Calculated properties

formula; case; theory; remark; log10 of the equilibrium site occupancy (fraction of sites) by the intact molecule at 250 °C, neglecting reactions
monoclinic HfO2(001) (aminated, bridging NH2: 3.8 nm⁻², bridging OH: 3.8 nm⁻²); "HfCl4 adsorbed on a full inhibitor layer of aniline (bound by aniline + NH2* → C6H6N* + NH3; 3.8 per nm²), 1.06 nm² cell, gas at 10 Pa"; transition-state theory on r2SCAN+rVV10; "not checked against measurements; the slab has a lower form; with estimated vibrations"; -5.4